crystal & space group & system & experimental value & method & result \\
\hline
Rh$_{3}$CuNi$_{4}$ & P4/mmm & lattice fixed to that of Rh$_{3}$CuAl$_{4}$ & - & SCAN & magnetic moment 0.87 μB per atom \\
Pd$_{10}$CoNi & I4/mmm & - & - & PET-OMat-S (machine-learned potential) & B$_{0}$ 160 GPa \\
AgCd & P4/mmm & - & AgCd (Pm-3m): resistivity 6.6 μΩ cm (298 K) & r2SCAN & ρ$_{ph}$(300 K) in the ab plane 4.007 uOhm cm; phonon-limited resistivity along the c axis at room temperature 4.238 uOhm cm; total EPC strength λ 0.291; electronic MFP λ$_{e}$ (T = 300 K) 22.93 nm \\
Cs$_{2}$SiP$_{2}$ & Ibam & - & - & HSE06 & calculated min. direct gap 2.451 eV \\